Calculations on CaF2 [Fm-3m] (fluorite-type structure, in shear on (111) along [11-2], other stresses relaxed) with r²SCAN (remark: past the first instability in r2SCAN) yield a distance between the Ca-F neighbours that the load stretches most (at 17.5% shear strain) of 2.530 Å, a distance between the Ca-F neighbours that the load stretches most (at 21% shear strain) of 2.587 Å, a distance between the Ca-F neighbours that the load stretches most (at 24.5% shear strain) of 2.671 Å, a distance between the Ca-F neighbours that the load stretches most (at 25.4% shear strain) of 2.703 Å, a distance between the Ca-F neighbours that the load stretches most (at 26.2% shear strain) of 2.730 Å and a distance between the Ca-F neighbours that the load stretches most (at 27.1% shear strain) of 2.757 Å.